Computed values

We ran r²SCAN on the Fe-Au-In compound FeAu2In (No. 47) and found that its volume is 17.2 Å³/atom.
When the niobium aluminum nitride Nb3AlN2 (No. 194) (-2% isotropic strain within the (0001) plane) is calculated with HISS, the volume is 12.7 Å³/atom.